{"compound": "AgInSe2", "space_group": "P4/nmm", "system": "(100) surface, 3.9 Å film", "method": "DFT (PBEsol)", "surface energy per unit area [J m⁻²]": 0.2}
{"compound": "GeSi3(11-20) surface", "space_group": "R3m", "system": "9.7 Å layer with hydrogen surface passivation", "method": "HSE06@PBE", "ionisation energy [eV]": 5.0}
{"compound": "CoCu", "space_group": "C2/m", "system": "(100) surface, 14.4 Å film", "method": "DFT (PBE)", "mean NN distance [Å]": 2.422, "extent of the slab's atomic coordinates along the surface normal [Å]": 12.46, "shortest interatomic distance d_min [Å]": 2.315}
{"compound": "Ni6TlAlN2", "space_group": "P4/mmm", "system": "neutral Al vacancy, 40-atom cell", "method": "DFT (r2SCAN)", "density of electronic states g(E) within roughly 0.4 eV on either side of the Fermi level [states/eV per atom]": 0.524}
{"compound": "WMoAl10", "space_group": "P312", "system": "neutral antisite W on the Al sublattice (site 3 of 5), 36-atom supercell, referenced to the pure elements", "method": "PET-OMAD-S (machine-learned potential)", "ΔE_f [eV]": 1.0}
{"compound": "AuCu3-type LaPb3(111) surface", "system": "thickness t = 5.7 Å", "method": "SevenNet-0 (machine-learned potential)", "surface energy per unit area [J m⁻²]": 0.4}
{"compound": "alpha-quartz silica(0001) surface", "space_group": "P3121", "system": "thickness t = 5.5 Å", "method": "DFT (PBE)", "conduction band minimum below the vacuum level [eV]": 4.8, "lab value": "SiO2 (phase not stated): electron affinity = 0.9 eV"}
{"compound": "CsRbH2", "space_group": "P4/mmm", "method": "PET-OMat-S (machine-learned potential)", "volume per atom [Å³ per atom]": 31}
{"compound": "MoSeTe", "space_group": "P-3m1", "system": "neutral Te vacancy, 24 atoms/cell", "method": "rev-vdW-DF2", "remark": "doubtful", "net spin magnetization integrated over the cell [μB]": 0.120, "highest spin moment of any atom [μB]": 0.038}
{"compound": "TiSnS2Se2", "space_group": "P3m1", "system": "substitutional Cl impurity at the S site (next to 3 Sn), on 1 of 8 sublattice sites", "method": "PBE0", "remark": "doubtful", "net spin magnetization integrated over the cell [μB]": 0.499, "highest spin moment of any atom [μB]": 0.041}
{"compound": "orthorhombic platinum silicide(010) surface", "space_group": "Pnma", "system": "thickness t = 3.6 Å", "method": "DFT (PBE)", "remark": "doubtful: it includes the strain energy of another functional's geometry", "surface energy per unit area [J m⁻²]": 1.2}
{"compound": "potassium arsenide", "space_group": "P63/mmc", "system": "substitutional Se impurity at the As site, on 1 of 6 sublattice sites", "method": "DFT (PBEsol)", "unit-cell edge length a [Å]": 5.767, "lattice constant c [Å]": 10.28, "average of the 11 shortest interatomic distances from the doping site [Å]": 3.629, "relative change in volume per atom [%]": 1.378}
{"compound": "KNaTe(001) surface", "space_group": "Pnma", "system": "thickness t = 18.7 Å", "method": "PBE+D4", "ionisation energy [eV]": 3.6}
{"compound": "hexagonal lanthanum oxide", "system": "substitutional Cl impurity at the O site (4-fold site), on 1 of 18 sublattice sites", "method": "DFT (PBEsol)", "substitutional energy [eV]": 4.6}
{"compound": "GeBi2Se2Te2", "space_group": "R3m", "method": "rev-vdW-DF2", "remark": "doubtful: the gap is so narrow that the bands may be inverted", "hole effective mass (harmonic mean over directions) [m0]": 0.116}
{"compound": "cotunnite-type SrH2", "space_group": "Pnma", "system": "(001) surface, 14.4 Å film", "method": "DFT (r2SCAN)", "extent of the slab's atomic coordinates along the surface normal [Å]": 13.13, "shortest interatomic distance d_min [Å]": 2.389}
{"compound": "Ga2NP", "space_group": "P3m1", "system": "substitutional C impurity at the N site, on 1 of 9 sublattice sites", "method": "DFT (PBE)", "unit-cell edge length a [Å]": 3.531, "lattice constant c [Å]": 5.957, "average of the 4 shortest interatomic distances from the doping site [Å]": 2.046, "relative change in volume per atom [%]": -0.340}
{"compound": "Fe4Co(001) surface", "space_group": "C2/c", "system": "thickness t = 6.6 Å", "method": "DFT (PBEsol)", "remark": "doubtful", "calculated energy gap [eV]": 0.0}
{"compound": "HfTiGe2Te8", "space_group": "Cm", "system": "nanosheet, 2 layers thick", "method": "r2SCAN+rVV10", "conduction band minimum below the vacuum level [eV]": 4.3}
{"compound": "CdZn2Se3", "space_group": "P3m1", "system": "(11-20) surface, 8.3 Å film", "method": "HSE06@PBE", "ionisation energy [eV]": 6.4}
{"compound": "zirconium titanate(010) surface", "space_group": "P21212", "system": "thickness t = 5.1 Å", "method": "DFT (PBE)", "surface energy per unit area [J m⁻²]": 0.9}
{"compound": "Mg5CdTe5Se", "space_group": "P31m", "method": "PBE0@PBE", "calculated energy gap [eV]": 3.4}
{"compound": "germanium-I(110) surface", "system": "8.0 Å layer with hydrogen surface passivation", "method": "DFT (PBEsol)", "conduction band minimum below the vacuum level [eV]": 3.5}
{"compound": "WMoS4", "space_group": "Pmmn", "system": "sheet, 3 layers", "method": "DFT (LDA)", "energy of cleavage [J m⁻²]": 0.3}